Computed values

| crystal | space group | system | theory | remark | result | experiment |
|---|---|---|---|---|---|---|
| CoPdSi2 | Pmc21, #26 | - | r2SCAN | - | mass per unit volume 7.061 g/cc; avg. NN distance rNN 2.299 Å; lattice parameter a 3.246 Å; lattice parameter b 6.019 Å; unit cell dimension c 5.333 Å; ⟨dNN⟩ (Co site, 10-fold coordination) 2.503 Å | - |
| Tc3Si2Te6 | P-31c, #163 | - | r2SCAN | - | mass per unit volume 7.081 g/cc; avg. NN distance rNN 2.552 Å; lattice parameter a 7.054 Å; unit cell dimension c 12.14 Å | - |
| LaTiO3 | P63/mmc | - | PBEsol | - | mass per unit volume 5.586 g/cc; avg. NN distance rNN 2.045 Å; lattice parameter a 3.723 Å; unit cell dimension c 11.63 Å; ⟨dNN⟩ (La site, 6-fold coordination) 2.373 Å | - |
| CuCoCl3 | Cmc21, #36 | - | r2SCAN+D3(BJ) | - | mass per unit volume 3.628 g/cc; avg. NN distance rNN 2.259 Å; lattice parameter a 3.583 Å; lattice parameter b 19.57 Å; unit cell dimension c 5.975 Å; ⟨dNN⟩ (Cu site, 5-fold coordination) 2.467 Å | - |
| Pb2SnZnTe4 | P4/mmm, #123 | - | r2SCAN | - | mass per unit volume 7.227 g/cc; avg. NN distance rNN 3.018 Å; lattice parameter a 4.508 Å; unit cell dimension c 12.54 Å; avg. 1NN shell distance (Te site) 3.127 Å | - |
| In3GaAl2N6 | Cm | - | r2SCAN | - | mass per unit volume 5.892 g/cc; avg. NN distance rNN 1.963 Å; lattice parameter a 11.59 Å; lattice parameter b 6.618 Å; unit cell dimension c 9.959 Å; conventional unit cell angle β 125.4 deg | - |
| AlPbTe3 | P-31m, #162 | - | r2SCAN+D3(BJ) | - | mass per unit volume 6.514 g/cc; avg. NN distance rNN 2.829 Å; lattice parameter a 7.403 Å; unit cell dimension c 6.627 Å; ⟨dNN⟩ (Pb site, 4-fold coordination) 3.055 Å | - |
| 1T-HfTe2 | - | - | r2SCAN+D3(BJ) | doubtful: two programs disagree under rev-vdW-DF2 | mass per unit volume 7.818 g/cc | - |
| HfTa | Pm-3m, #221 | (001)-plane biaxial strain: -0.75% | PBEsol | - | mass per unit volume 15.48 g/cc; avg. NN distance rNN 2.926 Å; minimum first-shell distance around Ta 2.926 Å; longest Ta–neighbour distance in the first coordination sphere 2.926 Å; strain perpendicular to the (001) plane 1.476 % | - |
| Pb3Zn2Se2Te3 | Immm, #71 | - | r2SCAN | - | mass per unit volume 7.523 g/cc; avg. NN distance rNN 2.860 Å; lattice parameter a 4.114 Å; lattice parameter b 6.404 Å; unit cell dimension c 21.67 Å; ⟨dNN⟩ (Zn site, 6-fold coordination) 2.892 Å | - |
| CdHgO2 | I-42d, #122 | - | r2SCAN | - | mass per unit volume 8.311 g/cc; avg. NN distance rNN 2.219 Å; lattice parameter a 5.163 Å; unit cell dimension c 10.34 Å; ⟨dNN⟩ (Hg site, 4-fold coordination) 2.275 Å | - |
| Ti2CoRuSi2 | R3m | - | r2SCAN | - | mass per unit volume 5.584 g/cc; avg. NN distance rNN 2.448 Å; lattice parameter a 4.152 Å; unit cell dimension c 18.64 Å; ⟨dNN⟩ (Ru site, 7-fold coordination) 2.496 Å | - |
| NbZr3SnO10 | R3m, #160 | - | r2SCAN | - | mass per unit volume 6.531 g/cc; avg. NN distance rNN 2.166 Å; lattice parameter a 3.575 Å; unit cell dimension c 44.45 Å; ⟨dNN⟩ (Nb site, 8-fold coordination) 2.149 Å | - |
| CaTiSeO6 | P312, #149 | - | r2SCAN | - | mass per unit volume 4.021 g/cc; avg. NN distance rNN 1.886 Å; lattice parameter a 5.006 Å; unit cell dimension c 5.002 Å; ⟨dNN⟩ (Ti site, 6-fold coordination) 1.958 Å | - |
| ZrCu2Ni2In | P-4m2, #115 | - | r2SCAN | - | mass per unit volume 8.911 g/cc; avg. NN distance rNN 2.576 Å; lattice parameter a 4.918 Å; unit cell dimension c 6.942 Å; ⟨dNN⟩ (Zr site, 16-fold coordination) 2.914 Å | - |
| WSnS4 | Cm, #8 | - | r2SCAN+rVV10 | - | mass per unit volume 5.699 g/cc; avg. NN distance rNN 2.444 Å; lattice parameter a 12.16 Å; lattice parameter b 3.361 Å; unit cell dimension c 6.240 Å; conventional unit cell angle β 100.1 deg | - |
| CaGeTe2O8 | R-3m | - | r2SCAN | - | mass per unit volume 4.858 g/cc; avg. NN distance rNN 1.903 Å; lattice parameter a 5.873 Å; unit cell dimension c 17.02 Å; ⟨dNN⟩ (Te site, 4-fold coordination) 1.898 Å | - |
| Ti4Mn3Ru | Pmmm, #47 | - | r2SCAN | doubtful | mass per unit volume 6.739 g/cc; avg. NN distance rNN 2.618 Å; lattice parameter a 3.048 Å; lattice parameter b 4.287 Å; unit cell dimension c 8.624 Å; avg. 1NN shell distance (Ti site) 2.782 Å | - |
| TiNi2 | Immm, #71 | - | PBEsol | - | mass per unit volume 7.647 g/cc; avg. NN distance rNN 2.508 Å; lattice parameter a 2.843 Å; lattice parameter b 3.230 Å; unit cell dimension c 7.815 Å; ⟨dNN⟩ (Ti site, 12-fold coordination) 2.582 Å | - |
| Ti3Ru2Ir | I4/mmm, #139 | I4/mmm chemical order, 67% hetero-pairs | r2SCAN | - | mass per unit volume 10.22 g/cc; avg. NN distance rNN 2.656 Å; lattice parameter a 4.351 Å; unit cell dimension c 18.47 Å | - |
| Ta3Mn8Mg | P3m1 | - | PBEsol | - | mass per unit volume 11.06 g/cc; avg. NN distance rNN 2.462 Å; lattice parameter a 4.729 Å; unit cell dimension c 7.806 Å; ⟨dNN⟩ (Mg site, 16-fold coordination) 2.805 Å | - |
| H2FeO2 | P-3m1, #164 | - | rev-vdW-DF2 | - | mass per unit volume 3.720 g/cc; avg. NN distance rNN 1.209 Å; lattice parameter a 3.167 Å; unit cell dimension c 4.619 Å; ⟨dNN⟩ (Fe site, 6-fold coordination) 2.130 Å | density 3.4 g/cm³ (C6 type), a = 3.258, c = 4.605 Å (hexagonal) |
| Sr3Y2MoO9 | P-3m1, #164 | - | HSE06 | - | mass per unit volume 5.094 g/cc; avg. NN distance rNN 2.160 Å; lattice parameter a 5.962 Å; unit cell dimension c 7.208 Å; ⟨dNN⟩ (Sr site, 12-fold coordination) 2.983 Å | - |
| Fe4Co6MnPd5 | P-1 | - | PBEsol | - | mass per unit volume 9.848 g/cc; avg. NN distance rNN 2.538 Å; lattice parameter a 5.185 Å; lattice parameter b 5.185 Å; unit cell dimension c 8.543 Å; ⟨dNN⟩ (Mn site, 12-fold coordination) 2.609 Å | - |
| Ir5Pt3Ni2 | Cm | Cm order with 55% unlike pairs | r2SCAN | - | mass per unit volume 19.90 g/cc; avg. NN distance rNN 2.604 Å; lattice parameter a 21.77 Å; lattice parameter b 2.717 Å; unit cell dimension c 4.706 Å; conventional unit cell angle β 94.15 deg | - |
| La2PdPtAu2Al4 | Amm2, #38 | - | r2SCAN | - | mass per unit volume 8.792 g/cc; avg. NN distance rNN 2.688 Å; lattice parameter a 6.040 Å; lattice parameter b 6.060 Å; unit cell dimension c 11.16 Å; ⟨dNN⟩ (La site, 16-fold coordination) 3.422 Å | - |
| Ru2Pd8Ga | C2/m, #12 | - | PBEsol | - | mass per unit volume 11.91 g/cc; avg. NN distance rNN 2.652 Å; lattice parameter a 13.93 Å; lattice parameter b 3.830 Å; unit cell dimension c 6.057 Å; conventional unit cell angle β 104.2 deg | - |
| BaNbP2 | R-3m, #166 | - | r2SCAN | - | mass per unit volume 5.372 g/cc; avg. NN distance rNN 2.728 Å; lattice parameter a 3.798 Å; unit cell dimension c 21.69 Å; ⟨dNN⟩ (Nb site, 6-fold coordination) 2.597 Å | - |
| Ti2Co3Cu2 | R3m, #160 | - | r2SCAN | - | mass per unit volume 7.470 g/cc; avg. NN distance rNN 2.569 Å; lattice parameter a 2.639 Å; unit cell dimension c 44.17 Å; ⟨dNN⟩ (Cu site, 12-fold coordination) 2.615 Å | - |
| BaYAs | I4/mmm, #139 | - | r2SCAN | - | mass per unit volume 5.320 g/cc; avg. NN distance rNN 3.204 Å; lattice parameter a 4.671 Å; unit cell dimension c 17.23 Å; ⟨dNN⟩ (As site, 9-fold coordination) 3.304 Å | - |
| CuMoSe4 | P-1 | - | PBEsol | - | mass per unit volume 6.819 g/cc; avg. NN distance rNN 2.434 Å; lattice parameter a 5.271 Å; lattice parameter b 6.280 Å; unit cell dimension c 7.018 Å; avg. 1NN shell distance (Se site) 2.489 Å | - |
| NpGa3 | P4/mmm, #123 | - | PBEsol | not the ground state | mass per unit volume 10.05 g/cc; avg. NN distance rNN 2.957 Å; lattice parameter a 4.182 Å; unit cell dimension c 4.218 Å; ⟨dNN⟩ (Ga site, 12-fold coordination) 2.965 Å | - |